DFT results

At the r2SCAN with HSE06 band edges level, diamond (100) with a Zr3Ga2 overlayer (remark: this method failed its lab check) shows a Schottky barrier Φ_n of 3.85 eV and a Schottky barrier Φ_p of 1.44 eV.